Formula, Space group, Case, Method, QTAIM (Bader) net atomic charge of Be at the saddle point [e], Magnetic moment of Be at the transition state [Bohr magnetons], V_rel (saddle point) [Å³], d_min(Be-B) at the TS [Å], d_min(Be-Nb) at the TS [Å]
NbB2, P6/mmm, "Be migration by the vacancy mechanism, on Nb's site, paired with a vacancy of Nb", r²SCAN, 1.54, 0.08, -1.7, 2.03, 2.51